Li3Au5 [Cmmm], slab: large
functional: r²SCAN
remark: +1.17 eV on another face
E_ads(H) − E_ads(S) (r2SCAN): 0.95 eV

LaCu11Ga [C2/m]
functional: r²SCAN
remark: +1.54 eV on another face
E_ads(H) − E_ads(S) (r2SCAN): 1.93 eV